crystal  system  method  remark  segregation energy at the TiN fracture surface relative to substitutional solute in bulk MoSi2 (negative if favourable) [eV]
Ni substituting for Mo at the coincidence interface of tetragonal MoSi2(110) with Ti-terminated TiN(111)  one solute atom per 0.71 nm², matched at 4:9 surface cells, rotated by 0.1°, TiN strained by 0.9% and 0.6%  r2SCAN  not checked against measurements; an idealized interface, with no sites tried inside the TiN; the conductor would break within itself first  -0.44